trigonal AcHgO6I in P312, No. 149; DFT (PBEsol) (remark: without LO-TO splitting); highest zone-center phonon 685 cm-1